Simulation summary

- CdS in P63mc, No. 186, lithium substituting for cadmium, 2b site (1/3, 2/3, 0.25), under the growth conditions most favorable for the defect: r2SCAN+rVV10 with HSE06 band edges (remark: further charges may be stable) formation energy with Fermi level at valence band top (charge +1) 1.07 eV, formation energy with Fermi level at valence band top (charge -1) 1.52 eV